r2SCAN meta-GGA gives S impurity at the Σ5 (210)[001] symmetric tilt grain boundary in face-centered cubic Au (one solute atom per 0.76 nm²) (remark: not checked against measurements) a solute energy at the most stable free-surface site on either side of the fracture, relative to substitutional solution in bulk Au (negative = segregates) of -2.11 eV.